Calculated properties

| Formula | Space group | Method | Remark | Calculated band gap E$_{g}$ [eV] |
|---|---|---|---|---|
| BaH2 | Fm-3m | r2SCAN | - | 1.67 |
| NaTm(SO4)2 | P21/m | HSE06 | 4f levels left out | 7.85 |
| Ni$_{3}$NaGeS$_{2}$ | R$\bar{3}$m, no. 166 | r²SCAN+rVV10 | - | 0.00 |
| tetragonal MnKF$_{3}$ | I4/mcm, no. 140 | r²SCAN+rVV10 | - | 3.33 |
| TaHfN$_{3}$ | Pnma, no. 62 | r2SCAN | - | 0.00 |
| NbCsI$_{3}$ | P6$_{3}$/mmc, no. 194 | HSE06 | - | 2.25 |
| AlZn$_{2}$LiTe$_{4}$ | I$\bar{4}$2m, no. 121 | LDA | - | 1.69 |
| V$_{3}$Cr$_{2}$Se$_{6}$ | P$\bar{3}$1m, no. 162 | HSE06 | - | 0.54 |